Simulation summary

formula  case  method  calculated widest gap near the Fermi level [eV]  calculated gap between filled and empty levels [eV]
rhombohedral FeBiO<sub>3</sub>  Mo dopant on a Fe site, 1 of 6 replaced  vdW-DF-C09  0.484  0.033